Al (No. 225), Hf diffusion by exchange with a vacancy, on Al's site, paired with a vacancy of Al | DFT-r2SCAN | μ(Hf) at the transition state 0 μ_B | relaxation volume at the saddle point 1.8 Å3 | shortest Hf–Al separation in the transition-state geometry 2.71 Å